HSE06 hybrid DFT run on ZrNbSe4 (P2/m, No. 10) finished: calculated bandgap energy = 0.0 eV